First-principles data

BH2Cl(ads) → BH2(ads) + Cl(ads) on the Mo(111) surface by rev-vdW-DF2 → length of the breaking B-Cl bond in the transition state 2.17 Å, transition-state imaginary-mode wavenumber with immobile slab atoms, sign dropped 159 cm⁻¹, q_Bader(ads) at the TS -0.92 e, zero-point vibrational energy correction to the forward reaction barrier -0.02 eV